Calculations on Li₂HgZrF₈ (I4̄) with HSE06 yield a calculated E<sub>g</sub>^dir of 6.34 eV, a calculated E<sub>g</sub> (with SOC) of 5.93 eV and a calculated smallest same-k valence-to-conduction gap with SOC of 6.12 eV. Calculations on RuMgO<sub>4</sub> (P2<sub>1</sub>/c, No. 14) with HSE06 yield a calculated E<sub>g</sub>^dir of 1.19 eV. Calculations on Ti<sub>3</sub>V<sub>2</sub>WP<sub>6</sub>O<sub>24</sub> (R3, No. 146) with HSE06 yield a calculated E<sub>g</sub>^dir of 1.08 eV. Calculations on C<sub>13</sub>H<sub>14</sub>CuN<sub>2</sub>O<sub>6</sub> (P-1, No. 2) with r2SCAN+rVV10 yield a calculated E<sub>g</sub>^dir of 1.53 eV. With HSE06, we obtain for (CH<sub>3</sub>NH<sub>3</sub>)<sub>2</sub>AgRuCl<sub>6</sub> (P-1, No. 2) a calculated E<sub>g</sub>^dir of 2.13 eV. With r2SCAN+rVV10, we obtain for Rb2TeBr4F2 (C2/m) a calculated E<sub>g</sub>^dir of 2.74 eV and a calculated E<sub>g</sub> (with SOC) of 2.32 eV. With HSE06, we obtain for wolframite-type ScTaO4 (P2/c) a calculated E<sub>g</sub>^dir of 5.83 eV, a calculated E<sub>g</sub> (with SOC) of 5.82 eV and a calculated smallest same-k valence-to-conduction gap with SOC of 5.82 eV. With HSE06, we obtain for strontium perrhenate (P-3m1, No. 164) a calculated E<sub>g</sub>^dir of 5.51 eV, a calculated E<sub>g</sub> (with SOC) of 5.49 eV and a calculated smallest same-k valence-to-conduction gap with SOC of 5.49 eV. With HSE06, we obtain for C<sub>24</sub>H<sub>30</sub>B<sub>2</sub>N<sub>2</sub>O<sub>2</sub> (P-1, No. 2) a calculated E<sub>g</sub>^dir of 2.41 eV and a calculated E<sub>g</sub> (with SOC) of 2.41 eV. With HSE06, we obtain for ScFeSr<sub>2</sub>O<sub>5</sub> (Cmc2<sub>1</sub>, No. 36) a calculated E<sub>g</sub>^dir of 4.21 eV. With HSE06, we obtain for Am<sub>6</sub>NiSi<sub>2</sub>S<sub>14</sub> (P3, No. 143) a calculated E<sub>g</sub>^dir of 1.19 eV. With r2SCAN+rVV10, we obtain for ZnCaPBr (R-3m, No. 166) a calculated E<sub>g</sub>^dir of 1.65 eV. Calculations on InCsBr<sub>3</sub> (P-1, No. 2) with HSE06 yield a calculated E<sub>g</sub>^dir of 3.76 eV and a calculated E<sub>g</sub> (with SOC) of 3.64 eV. With HSE06, we obtain for SnY<sub>3</sub>Tl<sub>3</sub>S<sub>8</sub> (R-3m, No. 166) a calculated E<sub>g</sub>^dir of 0.71 eV, a calculated E<sub>g</sub> (with SOC) of 0.67 eV and a calculated smallest same-k valence-to-conduction gap with SOC of 0.70 eV. With HSE06, we obtain for CeSiBO<sub>5</sub> (P3<sub>1</sub>, No. 144) a calculated E<sub>g</sub>^dir of 4.69 eV. With r2SCAN, we obtain for Ba2Cu3ZnF14 (C2/c) a calculated E<sub>g</sub>^dir of 0.43 eV.